Task: estimate the HSE06 on r²SCAN geometries result for the P42/mnm phase of SnO₂ containing 1.7×10²¹ bismuth atoms per cm³ in place of 6.25% of its tin atoms (periodic neutral impurities, r2SCAN lattice of the undoped host, spin-orbit coupling neglected) (remark: not checked against measurements).
Answer: theoretical mean energy of the majority-spin Bi s level in the gap (above the valence band edge) 1.87 eV, theoretical bottom of the majority-spin Bi s level in the gap (above the valence band edge) 1.80 eV, theoretical top of the majority-spin Bi s level in the gap (above the valence band edge) 1.95 eV, filling of the majority-spin Bi s level in the gap 100 % and share on Bi of the majority-spin Bi s level in the gap 33 %

Task: estimate the r²SCAN result for interstitial La in amorphous ZrO₂ (defect charge +3, ensemble average over cells) (remark: not checked against measurements; a learned potential made the glass; a lower path may be missing; a saddle is unconfirmed).
Answer: migration barrier over 10 Å from the lowest-energy site 6.76 eV

Q: What does PBEsol ΔSCF on r²SCAN+rVV10 geometries give for a surface O atom (bonded to 3 Hf; 3.9 Å below the adsorbate-free surface's top heavy atom) beside intact adsorbed Hf(NMe2)4 on amorphous HfO₂ with a surface OH density of 6.7 nm⁻² (surface coverage 0.84 nm⁻²) (remark: its lab check passed, but had no case like this; one small patch, and a learned potential made the glass; at best metastable, as a reacted form is lower; a bond of the surface opens)?
A: The O 1s XPS peak position on a binding-energy scale zeroed at the adsorbate-free surface's vacuum level and calibrated with one measured line is 534.40 eV and the O 1s core-level shift with respect to the substrate line is -0.11 eV.

Q: What does rev-vdW-DF2 give for the band of the O-H stretch of OH bonded to Zr (3 modes per cell) on hydroxylated m-ZrO₂(1̄11) with 2.3 terminal OH, 2.3 bridging OH and 2.3 adsorbed H₂O per nm² (in-plane cell area of 1.3 nm²) (remark: not checked against measurements)?
A: The infrared intensity per cell for polarization perpendicular to the surface is 20 km/mol.